First-principles data

Compound; Space group; System; observed; Method; Remark; Result
Hf2ZrGaC(010); #63; -; -; r2SCAN meta-GGA; -; surface energy 2.13 J/m^2
MgPt2Ge; Cmcm; -; -; G0W0 from r2SCAN; -; "inelastic lifetime τ of 2 eV electrons in the G0W0 approximation 11.4 fs; G0W0 electron inelastic scattering length at 2 eV 8.7 nm; G0W0 electron inelastic scattering length at 5 eV 2.7 nm; G0W0 hole lifetime at 2 eV 11.1 fs; hole IMFP at 2 eV (G0W0) 3.5 nm"
Ag2MnSiS4; I-4; -; -; r2SCAN, for one domain at 0 K; -; magnitude of the longitudinal piezoelectric coefficient d33 along c 0.0 pC/N
SbS2(11-1); #4; -; -; r2SCAN+rVV10; -; surface energy 0.30 J/m^2
Sr2PdCu; #11; -; -; r2SCAN meta-GGA; -; ρ(300 K) 13.4 μΩ cm
LiNiSnO4; #74; temperature: 300; -; r2SCAN+U; without scattering by spins; "maximum directional κL at 300 K from the r2SCAN+U phonon Boltzmann transport equation 12.57 W m⁻¹ K⁻¹; average lattice thermal conductivity of the isotopically pure crystal at 300 K (BTE, r2SCAN+U) 10.90 W m⁻¹ K⁻¹; BTE-calculated LTC along the a axis at 300 K using r2SCAN+U 12.57 W m⁻¹ K⁻¹; lattice thermal conductivity along the b axis at 300 K (BTE, r2SCAN+U) 10.40 W m⁻¹ K⁻¹; κph ∥ c (300 K, BTE, r2SCAN with Hubbard U) 9.02 W m⁻¹ K⁻¹"
LiCuGa2Te4; #82; temperature: 300; -; HSE06 hybrid DFT; -; phonon thermal conductivity along c at 300 K from Boltzmann transport calculations with the HSE06 hybrid functional 7.69 W m⁻¹ K⁻¹
CuHg2AlTe4; #31; -; -; HSE06 hybrid DFT; -; theoretical electronic band gap 1.01 eV
MgSb2Te4; #166; -; -; AMSET without the carriers' screening of phonons (r2SCAN's bands fitted to HSE06's, with spin-orbit coupling); -; "electron mobility at 900 K (AMSET) 38 cm²/Vs; AMSET-calculated power factor (PF) at 900 K, maximised over electron concentration 42.0 μW/(cm K²); AMSET thermopower at n = 10¹⁹ cm⁻³ and T = 900 K -309 μV K⁻¹; peak n-type ZT at 900 K with an assumed lattice thermal conductivity 1.16; μe (AMSET, 900 K, second-best axis) 50 cm²/Vs; polar optical phonon scattering rate of electrons in the pure crystal at 900 K 135.9 per ps"
Sr2ZnS3; #62; -; -; Pollmann-Büttner model on r2SCAN+rVV10, with the ions' screening; -; "phonon-screened direct-exciton binding energy Eb 0.0659 eV; direct exciton radius including ionic screening 10.9 angstrom"
Cu2ZnSiS4; #7; -; Cu2ZnSiS4 (α, orthorhombic): density 3.94 g/cm³ (experimental density); r2SCAN+rVV10; -; "D_calc 4.08 g cm⁻³; E_compound − E_competing phases -19 meV/atom; E_coh 4.06 eV per atom"
α-CuV2O6; -; temperature: 300; -; Boltzmann equation in PET-OMat, on a structure that the potential relaxed and DFT didn't; without scattering by spins; "average phonon thermal conductivity at 300 K from Boltzmann transport with an ML potential 3.94 W m⁻¹ K⁻¹; MLIP-BTE lattice thermal conductivity κL in the best-conducting direction at 300 K 5.46 W m⁻¹ K⁻¹; min. principal κL (300 K, BTE, MLIP) 2.24 W m⁻¹ K⁻¹; MLIP-based Boltzmann-transport lattice thermal conductivity anisotropy (highest/lowest direction) at 300 K 2.44; average isotopically pure lattice thermal conductivity at 300 K (BTE, machine-learning potential) 3.95 W m⁻¹ K⁻¹; a-axis lattice thermal conductivity at 300 K (BTE, machine-learned potential) 5.16 W m⁻¹ K⁻¹"
CaSc2Te4; #10; -; -; strained cells' stresses (r2SCAN+rVV10); -; P-wave modulus (AMSET input) 75 GPa
SnTe; Pnma; -; SnTe (rock salt): band gap 0.18 eV (300 K, direct); HSE06+D3; -; theoretical electronic band gap 0.16 eV
Gd2SiO5; #14; -; -; r2SCAN with the gap of HSE06, with independent particles; -; "thin-film extinction coefficient (k) at λ = 193 nm 0.00; film refractive index at 193 nm 2.20"
Fe2Co4GaSi(0001); #166; -; -; r2SCAN meta-GGA; -; surface energy 2.65 J/m^2
Cd3Te2S; #9; -; -; HSE06 hybrid DFT; -; E_form -0.63 eV per atom
Ti4Ta3Ni; Im-3m; -; -; r2SCAN meta-GGA; -; "Fermi velocity (RMS average) 3.64 10⁵ m/s; a-axis plasma frequency 5.21 eV; b-axis plasma energy ħω_p 5.21 eV; plasma frequency ωp along c 5.21 eV"
Mg4TeSe3; #31; -; -; HSE06 hybrid DFT; -; theoretical electronic band gap 3.49 eV
La6N5; #164; -; -; r2SCAN+rVV10; -; atomic volume 20.6 Å^3/atom
AgAlTe2; I-42d; (101) surface; -; r2SCAN meta-GGA; -; surface energy 0.33 J/m^2
Na3LaO3; #162; -; -; HSE06 hybrid DFT; -; theoretical electronic band gap 4.27 eV
SrTiN2; #129; -; -; r2SCAN meta-GGA; -; atomic volume 14.6 Å^3/atom
Bi4Te2S; R-3m; -; -; DFT-LDA; -; bulk modulus B 46 GPa